Computed values

hydroxylated hexagonal La2O3(0001), with 10.0 OH per nm², band of the bend of OH bonded to three La (the highest in wavenumber of 4 such; one mode per cell) at the reacting site before the step O-H* + O-HfCl3* → (O)2HfCl2* + HCl (earlier: HfCl4 binds at O-H and loses Cl as HCl), 1.2 nm² cell by r2SCAN+rVV10 (remark: not checked against measurements; one of several forms of this termination) → IR intensity per cell with the field normal to the surface 0.9 km/mol